First-principles data

C6H8N2O2 (P2_1/c), at 1.5 GPa
functional: DD-PBE0
calculated E_g: 4.19 eV